First-principles data

Task: estimate the MGGAC result for SrFeRuO6 (P312).
Answer: total magnetic moment per atom 0.7 Bohr magnetons per atom

Task: estimate the HSE06 result for Rb2TlFeO4 (I-4) (remark: not the ground state).
Answer: total magnetic moment per atom 0.6 Bohr magnetons per atom

Q: What does HISS give for ordered ZrFe4Si0.5Ge1.5 (Amm2) (remark: doubtful: the cell isn't fully relaxed)?
A: The total magnetic moment per atom is 1.7 Bohr magnetons per atom.

Q: What does HSE06 give for the (110) MnCo4Ga5 surface (P4/mmm) (7.9 Å film)?
A: The total magnetic moment per atom is 1.0 Bohr magnetons per atom.

Task: estimate the HSE06 result for the (001) ScFe4Si2 surface (P4_2/mnm) (5.6 Å film).
Answer: total magnetic moment per atom 1.6 Bohr magnetons per atom

Task: estimate the N12 result for the (10-11) Co2Pd3 surface (R-3m) (9.2 Å film).
Answer: total magnetic moment per atom 0.9 Bohr magnetons per atom

Task: estimate the HSE06 result for a (100) thin film of MoB (about 8 Å thick, with Fe for the outermost Mo).
Answer: total magnetic moment per atom 0.5 Bohr magnetons per atom

Q: What does r2SCAN give for the (0001) MnNi3 surface (P6_3/mmc) (6.1 Å film)?
A: The total magnetic moment per atom is 1.6 Bohr magnetons per atom.

Q: What does HISS give for the (001) Fe4Pd4Ni surface (I4/mmm) (5.4 Å film)?
A: The total magnetic moment per atom is 1.8 Bohr magnetons per atom.

Task: estimate the LDA+U result for the (100) MnAuO3 surface (P2_1/m) (13.3 Å film) (remark: not the ground state).
Answer: total magnetic moment per atom 0.7 Bohr magnetons per atom

Task: estimate the r2SCAN result for the (001) surface of GdVO4 (I41/a) (11.3 Å film).
Answer: total magnetic moment per atom 1.2 Bohr magnetons per atom

Q: What does PBEsol+SOC give for MnAl (I4_1/amd)?
A: The total magnetic moment per atom is 1.3 Bohr magnetons per atom.

Task: estimate the optPBE-vdW result for the (11-20) LiCeCu2P2 surface (P-3m1) (5.9 Å film).
Answer: total magnetic moment per atom 0.1 Bohr magnetons per atom

Task: estimate the BEEF-vdW result for the (10-10) Ti3Co2Cu surface (P-3m1) (3.6 Å film).
Answer: total magnetic moment per atom 0.0 Bohr magnetons per atom

Task: estimate the EV93 result for Ag2Co2TeO6 (C2/m).
Answer: total magnetic moment per atom 0.5 Bohr magnetons per atom

Q: What does r2SCAN give for the (100) surface of Zn2Cr3O8 (C2/m) (9.5 Å film)?
A: The total magnetic moment per atom is 0.5 Bohr magnetons per atom.